[rVV10] Ge1 Se1 Te1 in Pmm2, #25: energy of formation = -0.1 eV per atom
[r2SCAN] Ta2Pt9Ag in P4/mmm, neutral Pt vacancy (site 2 of 4), 24-atom cell, from the pure elements: defect formation energy = 2.0 eV
[EAM (force field)] TaNiCu in P-6m2, (11-20) surface, 4.1 Å film: surface energy = 1.7 J/m²
[r2SCAN+D4] CaMg2Zn9 in C2/m, (100) surface, 4.2 Å film: work function = 4.1 eV
[r2SCAN] Bi1 Ga1 Sr4 (010) surface in C2/c, #15, 14.7-Å-thick slab: work function = 2.5 eV
[PBEsol] Ag3 Ge1 Mg4 (11-20) surface in R-3m, #166, 4.7-Å-thick slab: density of states within about 0.2 eV of the Fermi level = 0.413 states/eV per atom
[TM] Fe5 Nb1 V4 in P4/mmm, #123 (remark: doubtful): density of states within about 0.4 eV of the Fermi level = 1.075 states/eV per atom, spin polarisation near the Fermi level = 36.92 %, largest spin moment on one atom = 1.615 μB
[r2SCAN+D3(BJ)] Cu2 K1 Nb1 Se4 in Pm, #6, arsenic atom occupying a selenium lattice site (next to 1 Cu and 1 Nb), 1/16 substitution: substitution energy = 2.0 eV
[MACE-MPA-0 (machine-learned potential)] Ba4 O12 Ru2 Ta1 Zr1 in R-3m, #166: elastic constant C44 = 17.63 GPa, highest zone-centre vibration of the computed cell = 742.3 cm⁻¹, Poisson's ratio (Hill average) = 0.361, longitudinal speed of sound in a polycrystal = 4.895 km/s, transverse speed of sound in a polycrystal = 2.283 km/s, elastic Debye temperature = 311.4 K
[MACE-MPA-0 (machine-learned potential)] Ba2 Bi1 K1 O5 in Immm, #71: bulk modulus = 66 GPa
[PBEsol] Ca3ZnO in R-3m, Al substituting for Zn, 1 in 7: substitution energy = -0.4 eV
[r2SCAN] Cu4Ag2PdIn3Sn2 in Pm: density of states within about 0.4 eV of the Fermi level = 0.350 states/eV per atom
[WC] Ca1 O2 Zn1 in P3_121, #152, silver atom occupying a zinc lattice site, 1/9 substitution (remark: doubtful: it includes the strain energy of another functional's geometry): substitution energy = 3.6 eV
[HLE16] kesterite Cu2ZnGeS4, iridium atom occupying a germanium lattice site, 1/4 substitution (remark: doubtful): net spin moment of the cell = 1.003 μB, largest spin moment on one atom = 0.617 μB
[PBEsol] Cu5Zn2Al, (100) film, about 7 Å thick ({110} on the underlying tetragonal axes), with In for the outermost Al: work function = 4.5 eV
[PBEsol] Au7AgIn2Sb2 in I4/mmm: lattice constant a = 3.971 Å, lattice constant c = 33.04 Å